r²SCAN run on Bi₂CuMnS₅ in #36 finished: number of electrons in occupied 6s states per Bi atom = 1.9, occupied Bi 6s band center relative to the Fermi level = -10.77 eV, number of electrons in occupied 6p states per Bi atom = 2.2, number of electrons in occupied 3d states per Cu atom = 9.6, occupied Cu 3d band center relative to the Fermi level = -2.25 eV, number of electrons in occupied 3d states per Mn atom = 5.3
r²SCAN run on Mo in Pm-3n finished: mean Mo Bader volume = 15.9 Å3
r2SCAN+U run on MnSbO4 in Cm finished: average partial charge on manganese by Bader partitioning = 1.85 e, average partial charge on antimony by Bader partitioning = 3.11 e, average partial charge on oxygen by Bader partitioning = -1.24 e
r²SCAN run on RbK2CmV2O8 in P-3m1 finished: hole effective mass in the ab plane = 6.3 m0
r²SCAN run on ZnIn in #194 finished: interband part of Im ε(ω) at a photon energy of 0.5 eV = 48, interband part of Im ε(ω) at a photon energy of 0.75 eV = 62, interband part of Im ε(ω) at a photon energy of 1 eV = 67, interband part of Im ε(ω) at a photon energy of 1.25 eV = 61, interband part of Im ε(ω) at a photon energy of 1.5 eV = 51, interband part of Im ε(ω) at a photon energy of 2 eV = 20
r²SCAN run on Ba2ZrIrO6 in Fm-3m finished: number of electrons in occupied 5p states per Ba atom = 5.9, occupied Ba 5p band center relative to the Fermi level = -12.03 eV, number of electrons in occupied 4d states per Zr atom = 1.9, occupied Zr 4d band center relative to the Fermi level = -4.48 eV, number of electrons in occupied 5d states per Ir atom = 6.7, occupied Ir 5d band center relative to the Fermi level = -3.59 eV
r2SCAN+rVV10 shifted to the HSE06 gap run on YCl₄ in #12 finished: index of refraction at 589 nm for light polarized 32° from the c-axis = 1.61, refractive index along the b axis at 589 nm = 1.62, n (λ = 589 nm, E at 24° to a) = 1.73
r²SCAN run on Ca₂TiO(PO₄)₂ in #9 finished: atomic volume = 11 Å³/atom